When half-Heusler SnNiTh is calculated with DFT-HSE06, the calculated bandgap is 0.56 eV.

When TlKB₂Cl₈ [No. 148] is calculated with r2SCAN+rVV10, the in-plane (ab) hole effective mass is 8.4 m₀ and the hole effective mass along the c axis is 4.9 m₀.

When BiY₄Sb₂As [No. 10] is calculated with r2SCAN+rVV10, the plasma frequency is 1.90 eV, the Fermi velocity vF (rms) is 6.06 ×10⁵ m/s, the bulk resistivity × electron mean free path is 85.3 ×10⁻¹⁶ Ω m², the ħω_p,min is 1.78 eV, the plasma frequency along the direction where it is highest is 2.10 eV and the ρ0λ along the best axis is 71.7 ×10⁻¹⁶ Ω m².

When LaSc3Zn2 [P4/mmm] is calculated with DFT-r2SCAN, the normalized volume derivative of the magnetic moment, (V/M)(dM/dV) is -0.80 and the bulk modulus (K) is 56.7 GPa.

When AuPd₅Se₈ [No. 216] is calculated with DFT-r2SCAN, the formation enthalpy is -0.28 eV per atom.

When Ru₂NiSc₃ [No. 65] is calculated with DFT-r2SCAN, the real dielectric function ε1(633 nm) is 1.2 and the imaginary relative permittivity (2nk) at 633 nm is 12.

We ran DFT-r2SCAN on Ba2CdGe2O7 [P-421m] and found that its electron density-of-states effective mass is 0.40 m₀, its 300 K effective density of conduction-band states NC is 6.4e+18 cm^-3, its energy separation to the next conduction band is 2.00 eV, its hole effective mass mh* is 4.3 m₀, its mh* (DOS) is 3.9 m₀ and its hole effective density of states (Nv) at 300 K is 2e+20 cm^-3.

When NiCeAs [No. 187] is calculated with DFT-r2SCAN, the number of electrons in occupied 5d states per Ce atom is 2.3, the normalized first moment of the occupied Ce 5d projected density of states about EF is -2.84 eV, the number of electrons in occupied 4f states per Ce atom is 1.2, the normalized first moment of the occupied Ce 4f projected density of states about EF is -0.58 eV, the number of electrons in occupied 3d states per Ni atom is 8.9 and the normalized first moment of the occupied Ni 3d projected density of states about EF is -1.96 eV.

When In₂Ag₂Mg [No. 164] is calculated with DFT-r2SCAN, the number of electrons in occupied 4d states per Ag atom is 9.8, the normalized first moment of the occupied Ag 4d projected density of states about EF is -5.88 eV, the number of electrons in occupied 5s states per In atom is 1.3, the normalized first moment of the occupied In 5s projected density of states about EF is -6.21 eV, the number of electrons in occupied 5p states per In atom is 2.6 and the normalized first moment of the occupied In 5p projected density of states about EF is -3.28 eV.

When SrGeTeO₆ [No. 163] is calculated with DFT-r2SCAN, the effective mass of electrons is 0.49 m₀.

We ran DFT-r2SCAN on SrMgSF2 [P4mm] and found that its Sr-site Vzz is 6.57 ×10²¹ V/m², its ηQ(Sr) is 0.00, its size of the Sr NMR quadrupolar coupling CQ is 48.5 MHz, its highest nuclear quadrupole resonance frequency of strontium is 8.08 MHz, its Mg-site Vzz is 0.123 ×10²¹ V/m² and its ηQ(Mg) is 0.00.

We ran DFT-r2SCAN on Ta₂Ti₄C₅ [No. 12] and found that its interband part of Im ε(ω) at a photon energy of 0.5 eV is 45, its interband part of Im ε(ω) at a photon energy of 0.75 eV is 32, its interband part of Im ε(ω) at a photon energy of 1 eV is 22, its interband part of Im ε(ω) at a photon energy of 1.25 eV is 22, its interband part of Im ε(ω) at a photon energy of 1.5 eV is 23 and its interband part of Im ε(ω) at a photon energy of 2 eV is 19.

We ran DFT-r2SCAN on Ag3Zn3Al2 [C2/m] and found that its formation enthalpy is 0.01 eV per atom.

When Zn₂MgRb₂S₄ [No. 12] is calculated with DFT-r2SCAN, the electron effective mass me* along the b direction is 0.27 m₀, the CB effective mass me* at 2° from the a* direction is 0.28 m₀ and the effective electron mass at 2° to the c direction is 0.32 m₀.

We ran DFT-r2SCAN on Pb₂Ba₃TeO₉ [No. 2] and found that its Te-site Vzz is 3.75 ×10²¹ V/m² and its ηQ(Te) is 0.09.

We ran DFT-HSE06 on Mo2Te3Se [Pm] and found that its calculated bandgap is 0.00 eV.